Formula & Space group & Case & Method & Remark & Result \\
\hline
N$_{2}$H$_{4}$(ads) → NH$_{2}$NH(ads) + H(ads) on Me-amd-precovered (2.5 nm⁻²) Ir(111) & - & 1.61 nm² cell, Me-amd: N,N'-dimethylacetamidinate & rev-vdW-DF2 & this method missed its lab check on clean surfaces' barriers; any barrier to entering the layer is left out & apparent activation energy relative to the gas-phase reactant -0.57 eV \\
cubic MgZn$_{3}$Se$_{4}$ & P-43m, cubic & Zn-site vanadium, atomically ordered alloy & HSE06 & this method missed its lab check on levels & ZPL (h⁺ capture at q = 0) 1.42 eV; relaxation energy for hole capture in charge state 0 0.41 eV; average phonon energy for hole capture in charge state 0 25 meV; Huang–Rhys factor (lower bound) for hole capture in the 0 charge state 16.6; classical hole capture barrier from the configuration coordinate diagram (initial charge 0) 0.62 eV; peak photon energy emitted if hole capture by the 0 charge state is radiative 1.01 eV \\
aqueous-phase Si–H bond breaking induced by NH$_{2}$O⁻ in the SiH(GeH$_{3}$)$_{2}$–H cluster representing SiGe & - & 3 extra explicit H2O, [etchant] = 1 M, associative pathway & ωB97M-V/SMD//B3LYP-D4 & this method missed its lab check & Gibbs energy change ΔG for forming the prereaction complex from the separated reactants at 25 °C 25.5 kJ mol⁻¹; Gibbs free energy of the intermediate (adduct) relative to the separated reactants at 25 °C 0.9 kJ mol⁻¹; Gibbs energy ΔG of the second TS (silicon–hydrogen bond cleavage and 2 hydrogen transfers) relative to the separate reactants at 25 °C 75.0 kJ mol⁻¹; Gibbs energy ΔG of the post-reactive complex relative to the reactants at infinite separation (25 °C) -55.4 kJ mol⁻¹ \\
amorphous ternary oxide containing indium and zinc in a mole ratio of 2 to 1 & - & O atom (bonded to 3 In; 3.03 Å from the defect) at an O vacancy holding one H (charge +1; as H on metal; the missing O was bonded to 3 In and 1 Zn; nearest metals In at 2.1 Å, Zn at 2.4 Å, In at 2.6 Å, In at 2.7 Å and In at 3.0 Å) & r2SCAN & not checked against measurements; a learned potential made the glass; includes a lasting rearrangement of the glass; without the cell's charged background, about 0.2 eV higher per unit of positive charge; with the core hole its sign may differ & initial-state contribution to the O 1s binding energy shift from the average over O atoms in the defect-free film -0.10 eV; defect-induced initial-state shift in the O 1s binding energy of the same atom 0.63 eV \\
gaseous Sn(OMe)3 & - & name: trimethoxotin & binary-encounter-Bethe (BEB) theory on G0W0 levels//ωB97X-D3(BJ) & this method missed its lab check & maximum total electron-impact ionization cross section 18.7 Å² \\
HfO2 & Pca21 & Ta on Hf's site, charge -2, spin 1/2, about C1 symmetry, nucleus: Hf with 7 O at 2.07 to 2.21 Å, 3.51 Å from the atom with the most spin & DD-PBE0 on HSE06 geometries & hardly checked against measurements for such a metal; this charge is never the stable one; the electron may be partly the host's own; the isotropic part lacks core polarization & isotropic component of the ¹⁷⁷Hf hyperfine tensor 6.66 MHz; axial part (A∥ − A$_{iso}$)/2 of the ¹⁷⁷Hf hyperfine tensor -0.28 MHz \\
a-In–Ga–Zn–O with cation ratio In:Ga:Zn = 2:1:1 & - & Ga atom (with a share of the trapped electrons; neighbours O at 1.84, 1.87 and 1.90 Å; nearest metal In at 2.65 Å; 1.56 Å from the defect) at an O vacancy with one H 2.6 Å away (charge -1; as H on metal; the missing O was bonded to 1 In, 1 Ga and 2 Zn; the metals nearest to the vacant site are Ga at 1.6 Å, In at 1.7 Å, Zn at 2.2 Å, Zn at 2.3 Å and Zn at 3.6 Å) & r2SCAN & a learned potential made the glass; metals trap two of the electrons, and in HSE06 such forms are almost never as stable as charge +1 & excess s-electron population in the atomic sphere over that of the same atom in the absence of the defect 0.07 \\
bilayer of GaSe-type GaInSe2 (Se-Ga-In-Se from the bottom) in AbbA CaaC stacking & - & site letters run upward through the stack, cations lowercase and anions uppercase & optB86b-vdW & not checked against measurements; sensitive to the choice of valence shells & relative energy with respect to AbbA BccB stacking 4.33 meV per unit cell; perpendicular distance between facing atomic planes of neighbouring layers 3.122 Å \\